Computed values

Mn1 Ni6 Pt1 in Fm-3m, ε_biax = +1.2% in the (111) plane / DFT-PBEsol / cell parameter a 7.168 Å / ρ_calc 10.86 g/cc / average nearest-neighbor distance ⟨dNN⟩ 2.519 Å / minimum first-shell coordination distance d_min of Pt 2.519 Å / longest Pt bond length in the first coordination shell 2.550 Å / lattice strain Δd/d0 of the (111) planes -0.689 %
GaAl2Sb3 in Cm, Imm2 order / DFT-PBE / cell parameter a 7.624 Å / b lattice parameter 13.21 Å / lattice parameter c 4.404 Å / ρ_calc 4.486 g/cc / average nearest-neighbor distance ⟨dNN⟩ 2.694 Å
Hf2 Nb1 O6 in P-3m1, -2.4% uniaxial strain parallel to [0001] / DFT-PBE / cell parameter a 3.597 Å / lattice parameter c 8.584 Å / ρ_calc 9.427 g/cc / average nearest-neighbor distance ⟨dNN⟩ 2.164 Å / minimum first-shell coordination distance d_min of Hf 2.170 Å / longest Hf bond length in the first coordination shell 2.197 Å
Bi1 Sb1 Te3, 2D sheet / DFT-PBE / cell parameter a 4.370 Å / average nearest-neighbor distance ⟨dNN⟩ 3.081 Å / geometric thickness (center to center of the outermost atoms) 7.496 Å